Crystal, Symmetry, System, Method, Remark, Result
Mo2RhNiAl4, R-3m, -, r²SCAN, -, density of states within about 0.2 eV of the Fermi level 0.926 states/eV per atom
SnWS4, P2/m, at 2 GPa, r2SCAN+rVV10, -, density of states within about 0.2 eV of the Fermi level 0.270 states/eV per atom
BaNi2PAs, I4mm, "+1% biaxial strain in the (001) plane, other dimensions held", GGA-PBEsol, "doubtful: the k-mesh, or the interpolation on it, may be too coarse", density of states within about 0.2 eV of the Fermi level 0.745 states/eV per atom
Co3PdMn2, P3m1, -, GGA-PBEsol, -, density of states within about 0.2 eV of the Fermi level 1.280 states/eV per atom; spin polarisation near the Fermi level -34.58 %; largest spin moment on one atom 1.720 μB